amorphous SiO2 with 4.1 OH per nm², reaction O-H* + Ru(EtCp)2 → O-Ru(EtCp)* + EtCpH (Ru(EtCp)2 = bis(ethylcyclopentadienyl)ruthenium) at a full inhibitor layer of 2,2,6,6-tetramethyl-3,5-heptanedione (enol) (bound by Hthd + OH* → C11H19O2* + H2O; 1.4 per nm²), less one molecule per cell,, 1.45 nm² cell by r2SCAN+rVV10 (remark: one patch of a glass that a learned potential made; the slab has a lower form) → Bader charge of the reacting O atom at the transition state -1.45 e, Bader charge of the reacting H atom at the transition state 0.46 e, Bader charge of the reacting Ru atom at the transition state 0.74 e, Bader charge of the reacting C atom at the transition state -0.20 e